First-principles data

At the r²SCAN level, tetragonal Y6CrGe (yttrium chromium germanide) (P-4, tetragonal) shows an E_form of -0.21 eV per atom.

At the r²SCAN level, the (213) surface of FePd (I41/amd) shows a surface energy γ of 1.77 J m⁻².

According to r²SCAN, a (021) slab of orthorhombic Nb2WCoB3 (niobium tungsten cobalt boride) (Cmcm, orthorhombic) has a surface energy γ of 3.59 J m⁻².

According to r²SCAN+U, orthorhombic MnSbO4B (Pnma, orthorhombic) has an average volume per atom of 13.3 Å³/atom.

At the r²SCAN level, TiSi2N4 (R-3) shows an E_form of -1.32 eV per atom.

At the r²SCAN+rVV10 level, PO2F (P212121) shows a modulus of rigidity of 21 GPa and an elastic modulus of 49 GPa.

According to HSE, triclinic RbIn3Al4Se8 (rubidium indium aluminum selenide) (P1, triclinic) has a computed E_g (direct) of 2.06 eV and a computed band gap with SOC of 1.88 eV.

At the r²SCAN+rVV10 level, SnNbO3 (P21/c) shows an E_form of -2.33 eV per atom.

At the r²SCAN level, a (20-21) slab of hexagonal ZrNb2N2 (zirconium niobium nitride) (P6_3/mmc, hexagonal) shows a work function φ of 3.67 eV.

At the r²SCAN level, triclinic Pd5Ag2Si3 (palladium silver silicide) (P-1, triclinic) shows an E_form of -0.47 eV per atom.

According to r²SCAN, rhombohedral Cu2C (copper carbide) (R-3m, rhombohedral) has a D_calc of 6.58 g/cm^3, a signed distance to the hull of all other phases (positive above) of 175 meV/atom, a cohesive energy (E_coh) of 4.96 eV per atom and a DOS(E_F) of 0.22 per eV per atom.

At the r²SCAN+U level, orthorhombic SrMnO4B (Pnma, orthorhombic) shows a D_calc of 4.36 g/cm^3 and a signed distance to the hull of all other phases (positive above) of -20 meV/atom.

At the r²SCAN+rVV10 level, cubic Sr2AuBi intermetallic (Fm-3m, cubic) shows a magnetic moment per atom of 0.00 μB per atom.

According to r²SCAN, a (112) slab of tetragonal VRh intermetallic (P4/mmm, tetragonal) (remark: perhaps lowered by a distortion) has a surface energy γ of 2.49 J m⁻².

According to r²SCAN+rVV10, cubic VNiSb (vanadium nickel antimonide) (F-43m, cubic) has an E_form of -0.22 eV per atom.

According to GGA-PBEsol, orthorhombic TiWB2 (titanium tungsten boride) (Pmc2_1, orthorhombic) has an average volume per atom of 10.1 Å³/atom.

At the r²SCAN level, trigonal Sr3Ca2O5 (strontium calcium oxide) (P-3m1, trigonal) shows an E_form of -3.05 eV per atom.

At the r²SCAN level, tetragonal Ta5B3 (tantalum boride) (I4/mmm, tetragonal) shows an average volume per atom of 14.2 Å³/atom.

At the r²SCAN level, a (112) slab of orthorhombic TiCuSi (titanium copper silicide) (Pnma, orthorhombic) shows a work function φ of 4.51 eV.

According to r²SCAN+rVV10, monoclinic NiPt2CuGe4 (nickel platinum copper germanide) (P2/m, monoclinic) has a magnetic moment per atom of 0.00 μB per atom.

According to PBEsol+DMFT at 600 K with a fixed double counting, paramagnetic, hexagonal Ti2Mn3Al intermetallic (P6_3/mmc, hexagonal) (double counting: fixed, bands: pbesol, kelvin: 600) has a paramagnetic DMFT band gap of 0.0 eV, a DFT+DMFT mass enhancement factor of 1.41, a γ_DMFT per f.u. of 16.2 mJ/(mol K²), a largest long-lived local moment along one axis in paramagnetic DMFT of 0.38 μ_B and a largest instantaneous local magnetic moment along one axis from DMFT of 2.01 μ_B.

At the r²SCAN+rVV10 level, monoclinic Ta2SiO7 (C2, monoclinic) shows an E_form of -3.10 eV per atom.

At the r²SCAN+rVV10 level, rhombohedral Bi3Te4 (bismuth telluride) (R-3m, rhombohedral) shows an average volume per atom of 34.5 Å³/atom.

According to PBEsol+DMFT at 600 K with a fixed double counting, hexagonal CaNiPd4 intermetallic (P-6m2, hexagonal) (double counting: fixed, kelvin: 600) has a percentage of magnetic-ion-derived states at the poorer edge of the DMFT gap E_g, reported as 0 if E_g is zero or set by a wide band of 0.00 %.

According to r²SCAN, a (001) slab of tetragonal Fe5BeB2 (iron beryllium boride) (I4/mcm, tetragonal) has a surface energy γ of 2.75 J m⁻².

According to AFQMC on cohesion (against r²SCAN), tetragonal GeSiO4 (I-4, tetragonal) has a change in cohesive energy on going from DFT to auxiliary-field QMC of 0.05 eV per atom.

According to r²SCAN+rVV10, for one domain at 0 K, zinc-blende magnesium selenide (F-43m, cubic) has a magnitude of the longitudinal piezoelectric coefficient d_33 along c of 0.0 pC/N.

At the DD-r²SCANH with spin-orbit coupling level, trigonal bismuth oxide (P3, trigonal) shows an energy by which the lowest direct gap exceeds the band gap with the DD-r2SCANH functional of 0.04 eV.

According to r²SCAN+rVV10, Co5SiP2 (Amm2) has a D_calc of 6.80 g/cm^3, a signed distance to the hull of all other phases (positive above) of 184 meV/atom, a cohesive energy (E_coh) of 4.90 eV per atom and a DOS(E_F) of 0.17 per eV per atom.

At the r²SCAN level, Cd5Mn2Fe8Ga6S28 (I-42m) shows an E_form of -0.70 eV per atom.

According to r²SCAN, Ti2Zn3Si (P4mm) has an average volume per atom of 14.9 Å³/atom.

At the r²SCAN level, a (110) slab of tetragonal Co4RhGa8 intermetallic (P4/mmm, tetragonal) shows a work function φ of 4.48 eV.